Task: estimate the PBE result for Pd8PtSe [Cmmm].
Answer: net magnetic moment μ 0.09 μ_B/atom

Q: What does r2SCAN+U give for LiCo2F6 [P42nm]?
A: The net magnetic moment μ is 0.00 μ_B/atom.

Q: What does PBE give for MoCo2B4 [Immm]?
A: The net magnetic moment μ is 0.00 μ_B/atom.

Q: What does r2SCAN+D4 give for ordered GeSe0.5S0.5 [Pm]?
A: The net magnetic moment μ is 0.00 μ_B/atom.